inverse Heusler Fe2CoSi (space group F-43m), (110) surface, 5.9 Å film by BEEF-vdW → workfunction 5.01 eV
WNb2TaSe8 (space group Pmm2), Vac_Se[0] (next to 1 Nb and 2 Ta), cell size N_atoms = 24 by r²SCAN+D3(BJ) → mean outward displacement of first-shell atoms from the defect site 0.189 Å, maximum atomic displacement in the host lattice 0.433 Å
Ba2Pd6GaAl (space group R-3), (11-20) surface, 6.6 Å film by HISS → D(E) averaged from about 0.2 eV below to about 0.2 eV above EF 0.259 states/eV per atom
Zr5C4N (space group Immm) by hybrid DFT (HSE06) → calculated energy gap 0.00 eV
Cs2CaCl2I2 (space group I4/mmm), (100) surface, 13.5 Å film by r²SCAN+D4 → electron affinity 1.02 eV
Ga2IrV3Zr2 (space group Imm2) by r²SCAN+rVV10 (remark: doubtful: it includes the strain energy of another functional's geometry) → ΔH_mix relative to Zr5IrGa2 (I4/mmm) and V5IrGa2 (I4/mmm) 122.8 meV/atom
GaSF (space group Pnnm), Sb_S, on 1 of 8 sublattice sites by rVV10 (remark: doubtful: the moment doesn't fit the electron count, so bands are partly filled on this k-mesh) → total magnetization of the cell 0.778 μB, largest single-site spin moment (m_max) 0.165 μB
NiIrCaP2(100) (space group I-4m2), 3.9 Å thick film by DFT (PBEsol) → calculated energy gap 0.00 eV